freestanding anatase (I41/amd) TiO2 (101) slab with 6 cation layers, 2×1 cell, bare, doped with 2 N for O and 1 O vacancy per 39 Å² cell, dopants in the middle layers; PBEsol on r2SCAN+rVV10 geometries (remark: not checked against measurements); solution energy (taking up NH3 and giving off H2O): 2.397 eV per N; magnitude of the change on doping in the vacuum-level step: 0.06 eV